Computed values

Within r²SCAN, the (100) surface of Sc3Ni2Si4 in Pnma (ending in half a plane of Sc over Sc) is found to have a work function Φ of 3.52 eV. Within r²SCAN, the (010) surface of orthorhombic yttrium fluoride (outermost layer F, subsurface YF) is found to have an outward displacement of the outermost F atoms relative to the slab centre of -0.02 Å.